DFT results

Ta₂Ir₅RuSi₄ [I4/mmm, no. 139] / rev-vdW-DF2 / atomic volume 14.0 Å³ per atom
Nb₂Cr₃C₂ [C2/m, no. 12] / HSE06 / atomic volume 10.8 Å³ per atom
ordered MgS₀.₂Se₀.₈ [Immm, no. 71] / HSE06 / atomic volume 19.8 Å³ per atom
Nb₈InHgAl₂C₄ [Imm2, no. 44] / PET-OMat-S (machine-learned potential) / atomic volume 15.5 Å³ per atom